Simulation summary

At the PBEsol ΔSCF on r²SCAN geometries level, the O vacancy neighboring S substituting for O (VO–SO) in monoclinic gallium oxide (charge +2, on the O site with 4 Ga at 1.87 to 2.07 Å and the O site with 3 Ga at 1.84 to 1.94 Å, atom: O with 4 Ga at 1.88 to 2.06 Å, 4.6 Å from the defect) (remark: such values missed their lab check) shows an O 1s binding energy shift with respect to the corresponding site in the pristine bulk of 1.09 eV and an O 1s core-level shift with respect to the site-averaged pristine bulk value of 0.87 eV.
According to r²SCAN ΔSCF, an O atom (neighbours Ga at 1.89 Å (which has 5 O), Zn at 2.01 Å (5 O), In at 2.07 Å (6 O), In at 2.15 Å (6 O)) in amorphous oxide with a metal composition of In:Ga:Zn = 2:2:1 (defect-free, melt-quenched sample 5) (remark: not checked against measurements; a learned potential made the glass) has a ΔBE(O 1s) relative to the O mean in the defect-free film of 0.37 eV.
At the PBEsol ΔSCF on r²SCAN geometries level, Si on Ge's site next to a vacancy of O in rutile GeO2 [P42/mnm] (charge +2, atom: O with 1 Si at 1.65 Å and 2 Ge at 1.89 Å, 1.7 Å from the defect) (remark: such values missed their lab check) shows an EB(O 1s) − EB(O 1s, perfect crystal) of 1.35 eV.
At the r²SCAN ΔSCF level, an O atom (neighbours Ga at 1.90 Å (which has 5 O), Zn at 1.91 Å (4 O), Zn at 2.01 Å (5 O), Zn at 2.22 Å (4 O)) in amorphous oxide with a metal composition of In:Ga:Zn = 1:3:6 (defect-free, melt-quenched sample 4) (remark: not checked against measurements; a learned potential made the glass) shows a ΔBE(O 1s) relative to the O mean in the defect-free film of 0.04 eV.
According to r²SCAN ΔSCF, an O atom (neighbours Ga at 1.90 Å (which has 5 O), In at 2.12 Å (5 O), In at 2.17 Å (5 O), In at 2.35 Å (5 O); 3.16 Å from the defect) at an O vacancy (charge +2; the missing O was bonded to 2 In and 2 Zn; nearest metals In at 2.0 Å, Zn at 2.4 Å, In at 2.7 Å, Zn at 2.8 Å and In at 3.4 Å) in amorphous oxide with a metal composition of In:Ga:Zn = 4:1:1 (remark: not checked against measurements; a learned potential made the glass; includes a lasting rearrangement of the glass; without the cell's charged background, about 0.2 eV higher per unit of positive charge) has a ΔBE(O 1s) relative to the O mean in the defect-free film of 0.65 eV.
According to HSE06 ΔSCF, an O atom (bonded to 4 Ga at 1.91 to 2.11 Å; 5.9 Å into the β-Ga2O3 from the interface) in a stack of amorphous Al2O3 on (-201) β-Ga2O3 (remark: atoms' shifts narrowly missed their lab check; one small model of the interface; the glass has partly ordered) has an O 1s core-level shift relative to the mean binding energy inside the β-Ga2O3 of 0.02 eV.
At the r²SCAN ΔSCF level, an O atom (neighbours Ga at 1.86 Å (which has 4 O), Zn at 1.95 Å (4 O), In at 2.04 Å (5 O); 2.72 Å from the defect) at interstitial H (charge -1; as H on metal; nearest metals Ga at 1.7 Å, Zn at 1.7 Å, Zn at 3.4 Å, In at 3.6 Å and Zn at 3.6 Å) in InGaZnO4 in a low-density amorphous state at 4.75 g/cm³ (remark: not checked against measurements; a learned potential made the glass; usually not the lowest form at this charge; without the cell's charged background, about 0.2 eV higher per unit of positive charge) shows a ΔBE(O 1s) relative to the O mean in the defect-free film of -0.67 eV.
According to PBEsol ΔSCF on r²SCAN+rVV10 geometries, an O atom (in a molecule with no bond to the surface; bonded to H and O; donating an H bond to O; one of 2 alike) of intact adsorbed H2O2 on amorphous SiO2 with 4.1 OH per nm² (coverage 0.69 per nm²) (remark: not checked against measurements; one small patch, and a learned potential made the glass; the surface is metastable, as it has a lower form; less sure, as electrons probably drifted into a level that the hole pulls down) has a ΔBE(O 1s) vs. O bonded to H and O in H2O2(g) of -0.98 eV.
According to r²SCAN ΔSCF, an O atom (of a hydroxyl; neighbours Ga at 1.88 Å (which has 4 O), Zn at 1.97 Å (4 O), Zn at 2.39 Å (5 O); H at 0.981 Å; 0.98 Å from the defect) at interstitial H (charge +1; as a hydroxyl; nearest metals Ga at 2.3 Å, Zn at 2.4 Å, Zn at 2.7 Å, Zn at 2.7 Å and Ga at 3.2 Å) in amorphous In-Ga-Zn oxide (In:Ga:Zn = 1:3:2) (remark: a learned potential made the glass; without the cell's charged background, about 0.2 eV higher per unit of positive charge) has a ΔBE(O 1s) relative to the O mean in the defect-free film of 2.09 eV.
At the r²SCAN ΔSCF level, an O atom (neighbours Ga at 1.83 Å (which has 4 O), Ga at 1.90 Å (4 O), Zn at 2.08 Å (4 O); 2.48 Å from the defect) at an O vacancy (charge +2; the missing O was bonded to 1 In, 2 Ga and 1 Zn; nearest metals Ga at 2.4 Å, Zn at 2.5 Å, In at 2.5 Å, Ga at 2.8 Å and Ga at 3.6 Å) in amorphous oxide with a metal composition of In:Ga:Zn = 1:2:1 (remark: not checked against measurements; a learned potential made the glass; without the cell's charged background, about 0.2 eV higher per unit of positive charge) shows a ΔBE(O 1s) relative to the O mean in the defect-free film of 0.45 eV.
According to LAK ΔSCF on r²SCAN geometries, an O atom (of a hydroxyl; neighbours Zn at 2.03 Å (which has 4 O), Zn at 2.11 Å (5 O), In at 2.18 Å (6 O); H at 0.983 Å; 0.98 Å from the defect) at interstitial H (charge +1; as a hydroxyl; nearest metals In at 2.5 Å, Zn at 2.5 Å, Zn at 2.5 Å, Ga at 2.9 Å and In at 3.2 Å) in amorphous oxide with a metal composition of In:Ga:Zn = 1:1:2 (remark: a learned potential made the glass; without the cell's charged background, about 0.2 eV higher per unit of positive charge) has a ΔBE(O 1s) relative to the O mean in the defect-free film of 2.00 eV.
At the HSE06 ΔSCF on r²SCAN geometries level, Sn substituting for Hf (SnHf) in monoclinic hafnium oxide [P2_1/c] (charge 0, atom: O with 3 Hf at 2.11 to 2.20 Å and 1 Sn at 2.39 Å, 2.4 Å from the defect) (remark: such values missed their lab check) shows an O 1s binding energy shift with respect to the corresponding site in the pristine bulk of -0.30 eV and an O 1s core-level shift with respect to the site-averaged pristine bulk value of -0.04 eV.